First-principles data

Ga3AlAs4 in Pmm2, -2% biaxial strain in the (100) plane by HSE06@PBE → theoretical band-gap energy 1.5 eV; vs experiment: Ga0.75Al0.25As (alloy, F-43m): band gap 1.81 eV (film, 300 K, direct, reflectivity)
SiGe7 in Pmm2 by DFT-HSE06 (remark: doubtful: the step to a band edge, which was taken from another method's bands, may not hold here) → theoretical band-gap energy 0.8 eV
CuAu-ordered GaInP2 in P-4m2, at 1.5 GPa by r2SCAN+rVV10 → theoretical band-gap energy 1.4 eV; vs experiment: Ga0.5In0.5P (alloy, F-43m) at ambient pressure: band gap 1.98 eV
MnFeNi2 in I-4m2, +1.2% biaxial strain in the (001) plane by DFT-r2SCAN (remark: not the ground state) → theoretical band-gap energy 0.0 eV